Q: What does r2SCAN+rVV10 give for a freestanding ZrO2 membrane with (111) faces and 5 cation layers, derived from the monoclinic P21/c polymorph (5 H2O adsorbed on each surface per 49 Å² cell) (remark: this method missed its lab check)?
A: The surface energy (mean of both faces, relative to the crystal and free H2O at 0 K) is -0.44 J/m² and the energy change from the bare film (per H2O taken up, negative if favorable) is -1.237 eV.